First-principles data

r2SCAN run on TiTa2VC3 [No. 160], neutral vanadium antisite on the Ta site (site 2 of 2), 28-atom simulation cell finished: electronic density of states near the Fermi level (within about 0.4 eV) = 0.537 states/eV per atom
HISS run on Pd5Ge [No. 12], (110) slab, 13.3 Å thick film finished: calculated bandgap energy = 0.00 eV
r2SCAN run on Pb7SSe2Te4 [No. 1], As-for-Te substitution (site 4 of 4), 1 out of 8 (remark: doubtful: it includes the strain energy of another functional's geometry) finished: substitution energy = 1.32 eV
optPBE-vdW run on Cu2MoSe4 [No. 121], two-dimensional structure, 3L finished: valence band maximum below the vacuum level = 5.42 eV
r2SCAN run on YZr2Cu9 [No. 166], neutral Cu vacancy (site 2 of 3), 36-atom simulation cell finished: electronic density of states near the Fermi level (within about 0.4 eV) = 0.701 states/eV per atom
r2SCAN run on SrCrO4 [I41/a], (001) surface, 12.3 Å film finished: valence band maximum below the vacuum level = 7.30 eV
vdW-DF2 run on Ru2Rh2Co3 [No. 160], (11-20) slab, 5.2 Å thick film finished: electronic density of states near the Fermi level (within about 0.2 eV) = 1.401 states/eV per atom, spin polarization P close to the Fermi level = -24.94 %, largest local spin magnetic moment μ_spin = 1.874 μB
r2SCAN run on YMn2GeSi [No. 107], (100) slab, 7.7 Å thick film (remark: doubtful: it includes the strain energy of another functional's geometry) finished: surface formation energy = 1.84 J m-2
PBEsol run on ordered Mg0.5Zn0.5S [No. 156], (11-20) slab, 9.7 Å thick film finished: calculated bandgap energy = 2.88 eV
r2SCAN run on ScPt2Zn2Ga2 [No. 166], (0001) slab, 13.8 Å thick film finished: surface formation energy = 1.30 J m-2
PET-OMat-S (machine-learned potential) run on Ga4BP5 [No. 160] finished: elastic constant C44 = 48.60 GPa, Poisson's ratio (Hill) = 0.238, empirical-model Hv = 8.095 GPa, polycrystalline P-wave velocity = 6.329 km s⁻¹, shear sound speed (polycrystalline) = 3.711 km s⁻¹, Debye temperature from elastic constants = 459.3 K
HSE06 run on La3Cu [No. 62], (100) slab, 3.5 Å thick film finished: electronic density of states near the Fermi level (within about 0.2 eV) = 1.449 states/eV per atom
HISS run on RbKNaSb [F-43m], (110) surface, 5.8 Å film finished: electron affinity = 1.50 eV
N12 run on Mn2RhGa [No. 216], neutral Rh vacancy, 32-atom supercell, referenced to the pure elements (remark: not the ground state; doubtful: it includes the strain energy of another functional's geometry) finished: formation energy E_f = -1.51 eV
r2SCAN run on Ge4Si5C3 [P3m1], neutral Ge-on-C antisite (site 2 of 3), 36-atom cell (remark: doubtful: the result may have an error that comes from the set-up or the analysis) finished: avg. 1NN radial relaxation around the defect (+ outward, − inward) = 0.322 Å
PBEsol run on Ti6Ta2Mo [P-3], (0001) surface, 5.6 Å film finished: workfunction = 3.40 eV
HSE06 run on BaCa3Pd [I4mm], Au substituting for Pd, 1 in 5 (remark: doubtful: it includes the strain energy of another functional's geometry) finished: substitution energy = 0.06 eV
HSE06 run on ordered Mg0.2Cd0.4Hg0.4Se [No. 119] (remark: doubtful: it includes the strain energy of another functional's geometry) finished: E_f = -0.71 eV/atom
r2SCAN-L run on Ta5S8 [No. 12], two-dimensional structure, 1 ML finished: workfunction = 5.75 eV
r2SCAN run on MgTiCu4In2 [No. 123], Pd-for-Cu substitution, 1 out of 16 finished: electronic density of states near the Fermi level (within about 0.4 eV) = 0.339 states/eV per atom
PBEsol run on Ti3Ni4 [No. 148], Li-for-Ti substitution, 1 out of 12 finished: electronic density of states near the Fermi level (within about 0.4 eV) = 0.851 states/eV per atom
r2SCAN+SOC run on MgMo4Ir5 [P4/mmm] (remark: doubtful: it includes the strain energy of another functional's geometry) finished: E_f = -0.33 eV/atom
PBEsol run on Pt3Sn4 [No. 166] finished: E_f = -0.54 eV/atom
r2SCAN run on ThNiPb [No. 216], (110) slab, 13.9 Å thick film finished: valence band maximum below the vacuum level = 3.57 eV
r2SCAN+D3(BJ) run on ordered Cs1.5Rb0.5S [No. 115], neutral Cs vacancy (site 3 of 3), 24-atom supercell, referenced to the pure elements finished: formation energy E_f = 3.04 eV
r2SCAN run on SrPd2Si2 [No. 139] finished: calculated bandgap energy = 0.00 eV
r2SCAN run on Rh2PtIn [No. 123], neutral Rh antisite on the In site, 32-atom supercell, referenced to the pure elements finished: formation energy E_f = 1.10 eV
HSE06 run on MnIr5 [No. 65], (010) slab, 22.7 Å thick film finished: electronic density of states near the Fermi level (within about 0.2 eV) = 0.666 states/eV per atom, spin polarization P close to the Fermi level = 27.65 %, largest local spin magnetic moment μ_spin = 3.858 μB
r2SCAN+SOC run on ordered PbS0.6Se0.4 [No. 12], (100) slab, 12.2 Å thick film (remark: doubtful: it includes the strain energy of another functional's geometry) finished: surface formation energy = 0.33 J m-2
HSE06 run on YAgS2 [No. 12], (100) slab, 13.0 Å thick film finished: electron affinity = 2.41 eV
PET-MAD-S 1.6 (machine-learned potential) run on LaY3Po4 [No. 221] (remark: doubtful: the cell and its end members may not have kept one structure) finished: formation energy referenced to the Fm-3m phases of LaPo and YPo = 8.646 meV/atom
r2SCAN run on Pt4InP [No. 123], neutral Pt antisite on the In site, 24-atom simulation cell finished: electronic density of states near the Fermi level (within about 0.4 eV) = 0.402 states/eV per atom